{"formula": "a-In–Ga–Zn–O with cation ratio In:Ga:Zn = 10:1:1", "case": "In atom (bonded to 6 O at 2.11 to 2.25 Å) (the higher in coupling of 2 such), defect-free, quenched sample 5", "xc": "r2SCAN", "remark": "such values missed their lab check, which had only other elements; a learned potential made the glass", "quadrupole coupling constant C_Q of ¹¹⁵In [MHz]": 153, "quadrupole asymmetry parameter η": 0.33}
{"formula": "amorphous In-Ga oxide (In:Ga = 1:1)", "case": "In atom (with a share of the trapped electrons; neighbours O at 2.04, 2.17, 2.22 and 2.44 Å; nearest metal Ga at 2.79 Å; 1.78 Å from the defect) at an O vacancy with one H 4.3 Å away (charge -1; as H on metal; the missing O was bonded to 1 In and 2 Ga; the metals nearest to the vacant site are Ga at 1.6 Å, Ga at 1.7 Å, In at 1.8 Å, Ga at 2.7 Å and Ga at 4.2 Å)", "xc": "HSE06 on r²SCAN geometries", "remark": "such values missed their lab check, which had only other elements; a learned potential made the glass; metals trap two of the electrons, and in HSE06 such forms are almost never as stable as charge +1", "quadrupole coupling constant C_Q of ¹¹⁵In [MHz]": 248, "quadrupole asymmetry parameter η": 0.60}
{"formula": "a-In–Ga–Zn–O with cation ratio In:Ga:Zn = 3:2:1", "case": "In atom (bonded to 5 O; 3.36 Å from the defect) at an O vacancy holding two H (charge 0; as two H on metals; the missing O was bonded to 1 In, 1 Ga and 1 Zn; nearest metals Ga at 1.8 Å, Zn at 1.9 Å, In at 2.2 Å, Ga at 3.2 Å and Ga at 3.5 Å)", "xc": "LAK on r²SCAN geometries", "remark": "such values missed their lab check, which had only other elements; a learned potential made the glass; the sign means little, as η is near 1", "quadrupole coupling constant C_Q of ¹¹⁵In [MHz]": -78}
{"formula": "amorphous In-Zn-O with In:Zn = 2:1", "case": "In atom (bonded to 5 O; 3.74 Å from the defect) at an O vacancy (charge 0; the missing O was bonded to 3 In and 1 Zn; nearest metals In at 1.6 Å, Zn at 1.8 Å, In at 2.0 Å, In at 2.9 Å and In at 3.7 Å)", "xc": "LAK on r²SCAN geometries", "remark": "such values missed their lab check, which had only other elements; a learned potential made the glass; includes a lasting rearrangement of the glass; the sign means little, as η is near 1", "quadrupole coupling constant C_Q of ¹¹⁵In [MHz]": -200}
{"formula": "a-In–Ga–Zn–O with cation ratio In:Ga:Zn = 2:1:2", "case": "In atom (bonded to 6 O; 3.06 Å from the defect) at interstitial H (charge -1; as a hydroxyl; nearest metals Zn at 2.5 Å, In at 2.8 Å, In at 3.0 Å, In at 3.1 Å and Zn at 3.2 Å)", "xc": "LAK on r²SCAN geometries", "remark": "such values missed their lab check, which had only other elements; a learned potential made the glass; metals trap two of the electrons, and in HSE06 such forms are almost never as stable as charge +1", "quadrupole coupling constant C_Q of ¹¹⁵In [MHz]": 194}
{"formula": "amorphous In2O3", "case": "In atom (neighbours O at 2.08, 2.09, 2.17, 2.20, 2.25 and 2.42 Å; nearest metal In at 3.07 Å; 2.6 Å from the defect) at interstitial H (charge +1; as a hydroxyl; nearest metals In at 2.5 Å, In at 2.6 Å, In at 2.7 Å, In at 2.8 Å and In at 2.9 Å)", "xc": "LAK on r²SCAN geometries", "remark": "such values missed their lab check, which had only other elements; a learned potential made the glass", "quadrupole coupling constant C_Q of ¹¹⁵In [MHz]": 268, "quadrupole asymmetry parameter η": 0.82}
{"formula": "amorphous In-Zn-O with In:Zn = 5:1", "case": "In atom (bonded to 5 O; 2.80 Å from the defect) at interstitial H (charge -1; as a hydroxyl; nearest metals In at 2.6 Å, In at 2.8 Å, In at 2.8 Å, In at 2.8 Å and In at 2.8 Å)", "xc": "HSE06 on r²SCAN geometries", "remark": "such values missed their lab check, which had only other elements; a learned potential made the glass; it may ionize in a larger cell; metals trap two of the electrons, and in HSE06 such forms are almost never as stable as charge +1; includes a lasting rearrangement of the glass", "quadrupole coupling constant C_Q of ¹¹⁵In [MHz]": -260}
{"formula": "amorphous In-Ga-O with In:Ga = 2:1", "case": "In atom (with a share of the trapped electrons; neighbours O at 2.08, 2.11, 2.50 and 2.56 Å; nearest metal In at 2.97 Å; 1.64 Å from the defect) at an O vacancy (charge 0; the missing O was bonded to 4 In; nearest metals In at 1.6 Å, In at 2.2 Å, In at 2.2 Å, In at 2.6 Å and In at 3.6 Å)", "xc": "HSE06 on r²SCAN geometries", "remark": "such values missed their lab check, which had only other elements; a learned potential made the glass", "quadrupole coupling constant C_Q of ¹¹⁵In [MHz]": 412, "quadrupole asymmetry parameter η": 0.36}
{"formula": "amorphous In-Ga-O with In:Ga = 1:5", "case": "In atom (bonded to 7 O; to 6 O without the defect; 3.41 Å from the defect) at an O vacancy with two H 3.9 and 4.1 Å away (charge 0; as two H on metals; the missing O was bonded to 3 Ga; the metals nearest to the vacant site are Ga at 2.1 Å, Ga at 2.1 Å, Ga at 2.8 Å, Ga at 2.9 Å and Ga at 2.9 Å)", "xc": "r2SCAN", "remark": "such values missed their lab check, which had only other elements; a learned potential made the glass; includes a lasting rearrangement of the glass; the sign means little, as η is near 1", "quadrupole coupling constant C_Q of ¹¹⁵In [MHz]": 183, "quadrupole asymmetry parameter η": 0.97}
{"formula": "amorphous In-Zn oxide (In:Zn = 1:5)", "case": "In atom (bonded to 6 O; 3.59 Å from the defect) at an O vacancy (charge 0; the missing O was bonded to 4 Zn; nearest metals Zn at 1.7 Å, Zn at 1.7 Å, Zn at 1.8 Å, Zn at 2.4 Å and Zn at 3.2 Å)", "xc": "r2SCAN", "remark": "such values missed their lab check, which had only other elements; a learned potential made the glass; the sign means little, as η is near 1", "quadrupole coupling constant C_Q of ¹¹⁵In [MHz]": 192, "quadrupole asymmetry parameter η": 0.96}
{"formula": "a-In–Ga–Zn–O with cation ratio In:Ga:Zn = 2:3:1", "case": "In atom (bonded to 6 O; to 5 O without the defect; 3.56 Å from the defect) at an O vacancy with one H 3.4 Å away (charge -1; as H on metal; the missing O was bonded to 2 In, 1 Ga and 1 Zn; the metals nearest to the vacant site are In at 1.5 Å, In at 1.8 Å, In at 2.6 Å, In at 2.8 Å and Ga at 3.4 Å)", "xc": "r2SCAN", "remark": "such values missed their lab check, which had only other elements; a learned potential made the glass; metals trap two of the electrons, and in HSE06 such forms are almost never as stable as charge +1", "quadrupole coupling constant C_Q of ¹¹⁵In [MHz]": 170, "quadrupole asymmetry parameter η": 0.65}
{"formula": "amorphous InGaZnO4 of low density (4.75 g/cm³)", "case": "In atom (bonded to 5 O; 3.46 Å from the defect) at an O vacancy holding two H (charge 0; as two H on metals; the missing O was bonded to 1 In and 3 Zn; nearest metals Zn at 1.8 Å, In at 1.9 Å, Zn at 2.0 Å, Zn at 3.2 Å and Zn at 3.2 Å)", "xc": "LAK on r²SCAN geometries", "remark": "such values missed their lab check, which had only other elements; a learned potential made the glass; includes a lasting rearrangement of the glass", "quadrupole coupling constant C_Q of ¹¹⁵In [MHz]": 235}
{"formula": "a-In–Ga–Zn–O with cation ratio In:Ga:Zn = 3:1:1", "case": "In atom (bonded to 6 O; 3.54 Å from the defect) at an O vacancy holding one H (charge -1; as H on metal; the missing O was bonded to 3 In and 1 Zn; nearest metals In at 2.0 Å, Zn at 2.2 Å, In at 2.3 Å, In at 2.3 Å and Ga at 3.0 Å)", "xc": "HSE06 on r²SCAN geometries", "remark": "such values missed their lab check, which had only other elements; a learned potential made the glass; it may ionize in a larger cell; metals trap two of the electrons, and in HSE06 such forms are almost never as stable as charge +1; includes a lasting rearrangement of the glass", "quadrupole coupling constant C_Q of ¹¹⁵In [MHz]": -120}
{"formula": "amorphous In-Ga-Zn oxide (In:Ga:Zn = 5:1:6)", "case": "In atom (bonded to 5 O at 2.06 to 2.21 Å), defect-free, quenched sample 5", "xc": "HSE06 on r²SCAN geometries", "remark": "such values missed their lab check, which had only other elements; a learned potential made the glass", "quadrupole coupling constant C_Q of ¹¹⁵In [MHz]": -144}
{"formula": "a-In–Ga–Zn–O with cation ratio In:Ga:Zn = 1:2:1", "case": "In atom (bonded to 4 O; to 5 O without the defect; 2.88 Å from the defect) at an O vacancy holding two H (charge +2; as one H on metal and a hydroxyl; the missing O was bonded to 1 In, 1 Ga and 1 Zn; nearest metals Zn at 1.9 Å, Ga at 2.1 Å, In at 2.9 Å, Ga at 3.3 Å and Ga at 3.3 Å)", "xc": "LAK on r²SCAN geometries", "remark": "such values missed their lab check, which had only other elements; a learned potential made the glass; the sign means little, as η is near 1", "quadrupole coupling constant C_Q of ¹¹⁵In [MHz]": 192}
{"formula": "a-In–Ga–Zn–O with cation ratio In:Ga:Zn = 1:4:1", "case": "In atom (bonded to 6 O; to 5 O without the defect; 3.54 Å from the defect) at interstitial H (charge -1; as H on metal; nearest metals In at 1.8 Å, In at 3.0 Å, Ga at 3.1 Å, Ga at 3.2 Å and Ga at 3.2 Å)", "xc": "LAK on r²SCAN geometries", "remark": "such values missed their lab check, which had only other elements; a learned potential made the glass; usually not the lowest form at this charge; includes a lasting rearrangement of the glass", "quadrupole coupling constant C_Q of ¹¹⁵In [MHz]": -206}